Computed values

Q: What does LAK give for Ti2Ru6B (Fm-3m)?
A: The calculated energy gap is 0.00 eV.

Task: estimate the PBEsol result for trigonal Pb2SnSTe2 (P3m1) (remark: doubtful: the gap is so narrow that the bands may be inverted).
Answer: orientationally averaged effective hole mass (harmonic average) 0.080 m₀

Q: What does r2SCAN+rVV10 give for a P dopant on a Se site (PSe) in trigonal Zr3S4Se2 (P-3m1) (1 out of 14)?
A: The energy of substitution is 2.44 eV.

Q: What does HSE06 give for Pd substituting for Cu in AgCuNiSn (Ama2) (1 in 8)?
A: The energy of substitution is -0.99 eV.